Simulation summary

At the r2SCAN+U level, TiTaO$_4$ [I4$_1$md] shows a volume of 11.4 Å³/atom.